When Sn2GeSiO8 [Pm] is calculated with SevenNet-0+D3(BJ) (machine-learned potential), the volume per atom is 10.5 Å3/atom.
When NbReS2Se2 [P3m1] is calculated with PBE+D3(BJ), the magnetic moment is 0.03 Bohr magnetons per atom.